Computed values

According to HSE06 (partly with r²SCAN force constants) + T-matrix and Boltzmann transport, the point defect Hᵢ in bixbyite In₂O₃ (charge +1, no free-carrier scattering, 1e20 defects/cm³) (remark: the same calculation in r2SCAN missed its lab check on dopants that give free carriers; the defect's scattering is probably a little low) has a κ_L (300 K, boundary MFP 20 nm) of 3.65 W/m-K, a κ_L (300 K, boundary MFP 100 nm) of 5.97 W/m-K and a κ_L (300 K, boundary MFP 1000 nm) of 9.88 W/m-K.